Crystal; Space group; Method; Result; measured
Cu3Mo2O9; Pnma; DFT-r2SCAN; "mean surface energy of the equilibrium shape 0.422 J/m²; share of the equilibrium shape on its main form of face 44 %; flatness of the equilibrium shape 1.06; elongation of the equilibrium shape 1.86; formation energy of a 5 nm particle -1.462 eV per atom"; -
2H-silicon carbide; -; DFT-r2SCAN; electronic permittivity by r2SCAN 6.59; electronic permittivity = 6.51 (2H, in the basal plane)